Calculated properties

Formula; Space group; System; Method; Remark; Result
orthorhombic NiCu3; Pmmm, no. 47; -; DFT-LDA; -; "DOS within ~0.2 eV of E_F 0.485 states/eV per atom; Fermi velocity averaged over the Fermi surface 5.079 10⁵ m/s"
CaF2-type CoSi2; -; +1% biaxial strain in the (001) plane; WC; -; "DOS within ~0.2 eV of E_F 0.348 states/eV per atom; Fermi velocity averaged over the Fermi surface 7.384 10⁵ m/s"
W4Pt; R-3m; on the lattice of V4Pt; v2-sregTM; -; DOS within ~0.2 eV of E_F 0.770 states/eV per atom
SrMg2Y; Fm-3m; -; WC; -; "DOS within ~0.2 eV of E_F 1.063 states/eV per atom; Fermi velocity averaged over the Fermi surface 3.111 10⁵ m/s"
rhombohedral NbZrSnSe6; R3, no. 146; -; rVV10; -; "DOS within ~0.2 eV of E_F 0.347 states/eV per atom; Hill shear modulus 17.82 GPa; VRH Young's modulus 45.20 GPa; elastic stiffness coefficient c11 86.74 GPa; elastic stiffness coefficient c12 28.40 GPa; elastic stiffness coefficient c13 13.83 GPa"
tetragonal FeCuP; P4/nmm, no. 129; -; r2SCAN+SOC; -; DOS within ~0.2 eV of E_F 0.446 states/eV per atom
tetragonal AuAg3; I4/mmm, no. 139; -3% biaxial strain in the (001) plane, other dimensions held; HSE; -; "DOS within ~0.2 eV of E_F 0.214 states/eV per atom; Fermi velocity averaged over the Fermi surface 15.40 10⁵ m/s; elastic strain energy 23.86 meV per atom; average in-plane stress (tensile positive) -7.896 GPa"
TaRh2Ru; P4/mmm; on the lattice of TaRh2Ni; OFR2; -; "DOS within ~0.2 eV of E_F 0.737 states/eV per atom; Fermi velocity averaged over the Fermi surface 4.941 10⁵ m/s"
Pt2Rh3Al5; P4/mmm; -; WC; -; DOS within ~0.2 eV of E_F 0.415 states/eV per atom
tetragonal Zn2PdNi; P4/mmm, no. 123; -; r²SCAN; doubtful; "DOS within ~0.2 eV of E_F 0.275 states/eV per atom; Fermi velocity averaged over the Fermi surface 7.094 10⁵ m/s"
cubic Pt7Ni; Fm-3m, no. 225; -; DFT-LDA; doubtful; DOS within ~0.2 eV of E_F 1.688 states/eV per atom
hexagonal ordered SrHgP0.5As0.5; P-6m2, no. 187; -; GGA-PBEsol; -; "DOS within ~0.2 eV of E_F 0.450 states/eV per atom; elastic stiffness coefficient c11 48.15 GPa; elastic stiffness coefficient c12 88.90 GPa; elastic stiffness coefficient c13 23.57 GPa; elastic stiffness coefficient c33 49.82 GPa; elastic stiffness coefficient c44 25.18 GPa"
monoclinic CuAgHgSnSe2Te2; C2, no. 5; +0.8% biaxial strain in the (010) plane; DFT-LDA; -; DOS within ~0.2 eV of E_F 0.108 states/eV per atom
orthorhombic Hf2NbN; Cmmm, no. 65; -; HSE; -; "DOS within ~0.2 eV of E_F 0.366 states/eV per atom; Fermi velocity averaged over the Fermi surface 4.807 10⁵ m/s"
monoclinic Sc3Se2S2; C2/m, no. 12; -; optB88-vdW; -; DOS within ~0.2 eV of E_F 0.311 states/eV per atom
cubic TiCu2Zn; Fm-3m, no. 225; -; r²SCAN; -; "DOS within ~0.2 eV of E_F 0.409 states/eV per atom; Fermi velocity averaged over the Fermi surface 4.562 10⁵ m/s; unscreened plasma energy averaged over polarisation directions 4.243 eV; direction-averaged ρλ 13.68 10⁻¹⁶ Ω m²"
BaCa2Y; P4/mmm; -; rMS-RPBEl; -; "DOS within ~0.2 eV of E_F 1.361 states/eV per atom; Fermi velocity averaged over the Fermi surface 1.753 10⁵ m/s"
tetragonal ordered ZrSiTe0.5Se0.5; P4mm, no. 99; -; GGA-PBEsol; -; "DOS within ~0.2 eV of E_F 0.092 states/eV per atom; Hill shear modulus 65.42 GPa; VRH Young's modulus 156.7 GPa; elastic stiffness coefficient c11 219.3 GPa; elastic stiffness coefficient c12 56.23 GPa; elastic stiffness coefficient c13 58.42 GPa"
cubic PdSn; P2_13, no. 198; -; HSE; -; DOS within ~0.2 eV of E_F 0.205 states/eV per atom
tetragonal Sc3MnIn2; P4/mmm, no. 123; -; GGA-PBEsol; -; "DOS within ~0.2 eV of E_F 0.813 states/eV per atom; spin polarisation of the electronic states near the Fermi level -36.32 %; Hill shear modulus 42.56 GPa; VRH Young's modulus 109.4 GPa; elastic stiffness coefficient c11 133.7 GPa; elastic stiffness coefficient c12 62.00 GPa"
Pt3Cu; P4/mmm; on the lattice of Au3Cu; r²SCAN; -; "DOS within ~0.2 eV of E_F 1.597 states/eV per atom; Fermi velocity averaged over the Fermi surface 2.827 10⁵ m/s; unscreened plasma energy averaged over polarisation directions 6.107 eV; free-carrier plasma energy in the ab plane 6.333 eV; free-carrier plasma energy in the c direction 5.628 eV; direction-averaged ρλ 6.081 10⁻¹⁶ Ω m²"
cubic AgScIrPt; F-43m, no. 216; -; r²SCAN; -; "DOS within ~0.2 eV of E_F 0.519 states/eV per atom; Fermi velocity averaged over the Fermi surface 5.706 10⁵ m/s; unscreened plasma energy averaged over polarisation directions 5.649 eV; direction-averaged ρλ 10.08 10⁻¹⁶ Ω m²"
tetragonal V3HfCN3; I4mm, no. 107; -; HSE; -; DOS within ~0.2 eV of E_F 0.530 states/eV per atom
tetragonal ordered W0.5Mo0.5Pt; I4/mmm, no. 139; on the lattice of WMoRh2; HSE; -; "DOS within ~0.2 eV of E_F 0.590 states/eV per atom; Fermi velocity averaged over the Fermi surface 4.530 10⁵ m/s"
cubic MgYAuGa; F-43m, no. 216; -; r2SCAN+SOC; doubtful; "DOS within ~0.2 eV of E_F 0.317 states/eV per atom; Fermi velocity averaged over the Fermi surface 8.667 10⁵ m/s"
VPt2; I4/mmm; -; DFT-LDA; -; "DOS within ~0.2 eV of E_F 0.740 states/eV per atom; Fermi velocity averaged over the Fermi surface 3.072 10⁵ m/s"
MgVN2; R-3m; -; rSCAN; -; "DOS within ~0.2 eV of E_F 0.603 states/eV per atom; Fermi velocity averaged over the Fermi surface 2.904 10⁵ m/s"
γ′-TaCo3; -; -0.75% biaxial strain in the (001) plane; HSE; -; "DOS within ~0.2 eV of E_F 0.338 states/eV per atom; Fermi velocity averaged over the Fermi surface 4.551 10⁵ m/s; elastic strain energy 1.942 meV per atom; average in-plane stress (tensile positive) -3.662 GPa"
tetragonal ScRuCo2C; P4/mmm, no. 123; +1% biaxial strain in the (001) plane; r²SCAN; -; "DOS within ~0.2 eV of E_F 0.387 states/eV per atom; spin polarisation of the electronic states near the Fermi level -11.45 %; largest on-site spin moment 1.085 Bohr magnetons; elastic strain energy 2.977 meV per atom; average in-plane stress (tensile positive) 4.104 GPa"
cubic Pd3In; Pm-3m, no. 221; -; M06-SX; -; "DOS within ~0.2 eV of E_F 0.318 states/eV per atom; Fermi velocity averaged over the Fermi surface 8.456 10⁵ m/s"
monoclinic ordered Sn0.25Si0.25Ge0.5; Pm, no. 6; +2% uniaxial strain along [010]; GGA-PBEsol; -; "DOS within ~0.2 eV of E_F 0.050 states/eV per atom; elastic strain energy 2.851 meV per atom; uniaxial normal stress (compression negative) 1.852 GPa"
tetragonal Pd3AuZn4; P4/mmm, no. 123; -; r²SCAN; -; DOS within ~0.2 eV of E_F 0.241 states/eV per atom